crystal & space group & system & method & electronic density of states near the Fermi level (within about 0.2 eV) [states/eV per atom] & elastic strain energy [meV per atom] & mean biaxial stress (tension positive) [GPa] \\
\hline
B2NAs & C2/m & -3% biaxial strain in the (001) plane & GFN1-xTB (tight binding) & 0.087 & 17.51 & -9.663 \\